Calculated properties

PET-OMat-S (machine-learned potential) run on cubic CoIn4 (space group Pm-3m, No. 221) finished: Hill shear modulus = 21.20 GPa, aggregate Young's modulus Y (VRH) = 56.01 GPa, stiffness matrix element C11 = 128.6 GPa, stiffness matrix element C12 = 13.85 GPa, stiffness matrix element C44 = 9.24 GPa, polycrystalline Poisson's ratio ν (Hill average) = 0.321
MACE-MPA-0 (machine-learned potential) run on cubic CaPtPdIn (space group F-43m, No. 216) finished: Hill shear modulus = 16.43 GPa, aggregate Young's modulus Y (VRH) = 46.48 GPa, stiffness matrix element C11 = 98.46 GPa, stiffness matrix element C12 = 86.24 GPa, stiffness matrix element C44 = 31.05 GPa, polycrystalline Poisson's ratio ν (Hill average) = 0.414
SevenNet-l3i5 (machine-learned potential) run on orthorhombic Ti3Fe2Ru4Si3 (space group Imm2, No. 44) finished: Hill shear modulus = 53.01 GPa, aggregate Young's modulus Y (VRH) = 148.2 GPa, Γ-point frequency of the computational cell's topmost phonon branch = 326.2 cm^-1, ΔH_mix relative to TiFe2Si (Fm-3m) and TiRu2Si (Fm-3m) = 46.49 meV atom⁻¹, polycrystalline Poisson's ratio ν (Hill average) = 0.398, longitudinal wave velocity of the polycrystalline aggregate = 6.298 km/s
rVV10 run on monoclinic ZrPtSSe3 (space group Cm, No. 8) finished: Hill shear modulus = 18.53 GPa, aggregate Young's modulus Y (VRH) = 47.65 GPa, polycrystalline Poisson's ratio ν (Hill average) = 0.285
MEAM (force field) run on rhombohedral MnFe2Ni (space group R-3m, No. 166) finished: Hill shear modulus = 51.46 GPa, aggregate Young's modulus Y (VRH) = 139.9 GPa, stiffness matrix element C11 = 262.4 GPa, stiffness matrix element C12 = 129.1 GPa, stiffness matrix element C13 = 111.1 GPa, stiffness matrix element C33 = 265.9 GPa
PET-MAD-S 1.6 (machine-learned potential) run on monoclinic Li2Al2Se3S (space group C2, No. 5) finished: Hill shear modulus = 21.00 GPa, aggregate Young's modulus Y (VRH) = 53.74 GPa, Γ-point frequency of the computational cell's topmost phonon branch = 414.8 cm^-1, ΔH_mix relative to LiAlS2 (I-42d) and LiAlSe2 (I-42d) = 2.959 meV atom⁻¹, polycrystalline Poisson's ratio ν (Hill average) = 0.280, longitudinal wave velocity of the polycrystalline aggregate = 4.684 km/s
PET-OMat-S (machine-learned potential) run on tetragonal BaAgCuSb2 (space group P4/nmm, No. 129) finished: Hill shear modulus = 22.54 GPa, aggregate Young's modulus Y (VRH) = 59.27 GPa, stiffness matrix element C11 = 80.63 GPa, stiffness matrix element C12 = 39.83 GPa, stiffness matrix element C13 = 40.41 GPa, stiffness matrix element C33 = 77.91 GPa
PET-MAD-S 1.6 (machine-learned potential) run on Ba2SrCu3As3 (space group R32) finished: Hill shear modulus = 35.24 GPa, aggregate Young's modulus Y (VRH) = 87.57 GPa, Γ-point frequency of the computational cell's topmost phonon branch = 203.6 cm^-1, ΔH_mix relative to SrCuAs (P-6m2) and BaCuAs (P-6m2) = 8.182 meV atom⁻¹, polycrystalline Poisson's ratio ν (Hill average) = 0.243, longitudinal wave velocity of the polycrystalline aggregate = 4.195 km/s